crystal; system; method; remark; result
anatase TiO2 co-doped with 4 Ga and 4 Ta on Ti sites per 8 formula units; lowest-energy configuration in the search, zero-stress geometry, symmetry P2/c, a ≤ b along the parent anatase axes; PBEsol on r2SCAN+rVV10 geometries; not checked against measurements; "site-averaged aa component of the Ga Born effective charge tensor 3.96 e; average Z*bb(Ga) 3.96 e; mean gallium Born dynamical charge along c 3.57 e; site-averaged aa component of the Ta Born effective charge tensor 5.80 e; average Z*bb(Ta) 5.80 e; mean tantalum Born dynamical charge along c 5.84 e"
SrTiO3 perovskite with 2 Ga on Ti sites and 1 oxygen vacancy per 8 f.u.; lowest arrangement found, stress-free, space group Pmm2, pseudocubic axes a ≤ b ≤ c; PBEsol on r2SCAN+rVV10 geometries; "not checked against measurements; its symmetry isn't settled"; "site-averaged aa component of the Ga Born effective charge tensor 4.29 e; average Z*bb(Ga) 4.29 e; mean gallium Born dynamical charge along c 2.22 e; site-averaged aa component of the O Born effective charge tensor -3.00 e; average Z*bb(O) -3.00 e; mean oxygen Born dynamical charge along c -2.97 e"
rutile TiO2 with 2 Ga_Ti and 1 V_O per 8-f.u. cell; (110) film at a biaxial strain of +2%, lowest-energy atomic arrangement found, space group P1, ideal rutile basis with a ≤ b; PBEsol on r2SCAN+rVV10 geometries; "not checked against measurements; for one orientation of the dopants"; "site-averaged aa component of the Ga Born effective charge tensor 3.16 e; average Z*bb(Ga) 3.29 e; mean gallium Born dynamical charge along c 4.02 e; site-averaged aa component of the Ti Born effective charge tensor 5.34 e; average Z*bb(Ti) 5.60 e; mean titanium Born dynamical charge along c 6.46 e"
perovskite SrHfO3 with 1 Ga for Hf and 1 F for O in 8 formula units; lowest arrangement found, stress-free, space group P1, pseudocubic axes a ≤ b ≤ c; PBEsol on r2SCAN+rVV10 geometries; not checked against measurements; "site-averaged aa component of the Ga Born effective charge tensor 3.86 e; average Z*bb(Ga) 3.90 e; mean gallium Born dynamical charge along c 3.23 e; site-averaged aa component of the O Born effective charge tensor -2.70 e; average Z*bb(O) -2.70 e; mean oxygen Born dynamical charge along c -2.59 e"